Simulation summary

Task: estimate the a learned potential, on a structure that the potential relaxed and DFT didn't result for Au2PdZr (space group Fm-3m).
Answer: V_MLIP (MLIP-relaxed geometry, not DFT-relaxed) 17.19 A^3/atom, ΔE_f with both energy and relaxation from an ML potential instead of DFT -0.532 eV/atom and ML-potential decomposition energy (negative if stable, structure relaxed by the potential and not by DFT) 130 meV atom⁻¹

Task: estimate the a learned potential, on a structure that the potential relaxed and DFT didn't result for ZnPd2Ba2 (space group P-3m1).
Answer: V_MLIP (MLIP-relaxed geometry, not DFT-relaxed) 31.38 A^3/atom, ΔE_f with both energy and relaxation from an ML potential instead of DFT -0.513 eV/atom and ML-potential decomposition energy (negative if stable, structure relaxed by the potential and not by DFT) 43 meV atom⁻¹

Task: estimate the a learned potential, on a structure that the potential relaxed and DFT didn't result for Ca2NiMnO6 (space group R-3).
Answer: V_MLIP (MLIP-relaxed geometry, not DFT-relaxed) 10.14 A^3/atom, ΔE_f with both energy and relaxation from an ML potential instead of DFT -2.146 eV/atom and ML-potential decomposition energy (negative if stable, structure relaxed by the potential and not by DFT) 80 meV atom⁻¹

Task: estimate the a learned potential, on a structure that the potential relaxed and DFT didn't result for Mn12Bi2O25 (space group I4/m).
Answer: V_MLIP (MLIP-relaxed geometry, not DFT-relaxed) 10.47 A^3/atom, ΔE_f with both energy and relaxation from an ML potential instead of DFT -1.830 eV/atom and ML-potential decomposition energy (negative if stable, structure relaxed by the potential and not by DFT) 1 meV atom⁻¹

Task: estimate the a learned potential, on a structure that the potential relaxed and DFT didn't result for Pt4RhSi (space group I4/mcm).
Answer: V_MLIP (MLIP-relaxed geometry, not DFT-relaxed) 14.26 A^3/atom, ΔE_f with both energy and relaxation from an ML potential instead of DFT -0.302 eV/atom and ML-potential decomposition energy (negative if stable, structure relaxed by the potential and not by DFT) 80 meV atom⁻¹

Task: estimate the a learned potential, on a structure that the potential relaxed and DFT didn't result for VGaB (space group Cmcm).
Answer: V_MLIP (MLIP-relaxed geometry, not DFT-relaxed) 11.00 A^3/atom, ΔE_f with both energy and relaxation from an ML potential instead of DFT -0.423 eV/atom and ML-potential decomposition energy (negative if stable, structure relaxed by the potential and not by DFT) 150 meV atom⁻¹

Q: What does a learned potential, on a structure that the potential relaxed and DFT didn't give for GaZrAu2 (space group Fm-3m)?
A: The V_MLIP (MLIP-relaxed geometry, not DFT-relaxed) is 17.62 A^3/atom, the ΔE_f with both energy and relaxation from an ML potential instead of DFT is -0.464 eV/atom and the ML-potential decomposition energy (negative if stable, structure relaxed by the potential and not by DFT) is 84 meV atom⁻¹.

Task: estimate the a learned potential, on a structure that the potential relaxed and DFT didn't result for Al4MoW (space group P4/mmm).
Answer: V_MLIP (MLIP-relaxed geometry, not DFT-relaxed) 15.16 A^3/atom, ΔE_f with both energy and relaxation from an ML potential instead of DFT -0.023 eV/atom and ML-potential decomposition energy (negative if stable, structure relaxed by the potential and not by DFT) 241 meV atom⁻¹

Q: What does a learned potential, on a structure that the potential relaxed and DFT didn't give for Pd3Ba (space group P63/mmc)?
A: The V_MLIP (MLIP-relaxed geometry, not DFT-relaxed) is 20.57 A^3/atom, the ΔE_f with both energy and relaxation from an ML potential instead of DFT is -0.298 eV/atom and the ML-potential decomposition energy (negative if stable, structure relaxed by the potential and not by DFT) is 214 meV atom⁻¹.

Task: estimate the a learned potential, on a structure that the potential relaxed and DFT didn't result for CsCuMoSe4 (space group I-4).
Answer: V_MLIP (MLIP-relaxed geometry, not DFT-relaxed) 27.89 A^3/atom, ΔE_f with both energy and relaxation from an ML potential instead of DFT -0.684 eV/atom and ML-potential decomposition energy (negative if stable, structure relaxed by the potential and not by DFT) 59 meV atom⁻¹

Q: What does a learned potential, on a structure that the potential relaxed and DFT didn't give for Cu4SrBa (space group P-6m2)?
A: The V_MLIP (MLIP-relaxed geometry, not DFT-relaxed) is 28.10 A^3/atom, the ΔE_f with both energy and relaxation from an ML potential instead of DFT is 0.079 eV/atom and the ML-potential decomposition energy (negative if stable, structure relaxed by the potential and not by DFT) is 120 meV atom⁻¹.

Q: What does a learned potential, on a structure that the potential relaxed and DFT didn't give for Ni4MgSb2 (space group P42/mnm)?
A: The V_MLIP (MLIP-relaxed geometry, not DFT-relaxed) is 15.34 A^3/atom, the ΔE_f with both energy and relaxation from an ML potential instead of DFT is -0.231 eV/atom and the ML-potential decomposition energy (negative if stable, structure relaxed by the potential and not by DFT) is 103 meV atom⁻¹.